Simulation summary

| Formula | Symmetry | Case | Method | Remark | Surface energy γ [J m⁻²] |
|---|---|---|---|---|---|
| FeNiB2 | Amm2, #38 | (010) facet, 7.1-Å-thick slab | RPBE | doubtful: it includes the strain energy of another functional's geometry | 2.82 |
| MnP-type IrSi | Pnma | (001) surface, 6.3 Å film | PBE | - | 2.07 |
| ordered AlP0.5Sb0.5 | R3m, #160 | (11-20) facet, 8.2-Å-thick slab | MACE-MPA-0 (machine-learned potential) | - | 0.51 |
| Te2Se | C2, #5 | (100) facet, 18.0-Å-thick slab | LDA+SOC | doubtful: it includes the strain energy of another functional's geometry | 0.31 |